Simulation summary

low-density non-crystalline InGaZnO4 (mass density 4.75 g/cm³), O atom (neighbours Zn at 1.83 Å (which has 3 O), Ga at 1.88 Å (4 O), In at 2.08 Å (4 O); 3.21 Å from the defect) at an O vacancy (charge +2; the missing O was bonded to 2 In and 1 Zn; nearest metals Zn at 2.4 Å, Zn at 2.8 Å, In at 2.9 Å, Ga at 3.9 Å and Zn at 4.0 Å), 1 eV broadening, energies calibrated against the measured ZnO peak; r2SCAN with half a core hole (remark: such values missed their lab check; a learned potential made the glass; includes a lasting rearrangement of the glass); O K-edge absorption onset at a cross section of 0.25 Mb 531.78 eV; centre of gravity of the oxygen K-edge X-ray absorption spectrum over 528–548 eV 539.12 eV; 1st peak energy in O K-XANES (of 4 peaks) 533.2 eV; energy of the 2nd of 4 maxima in the oxygen K-edge X-ray absorption spectrum 537.5 eV; E_peak (O K-edge absorption, peak 3 of 4) 542.6 eV; X-ray absorption peak energy Ep (O K edge, 4th of 4 peaks) 546.3 eV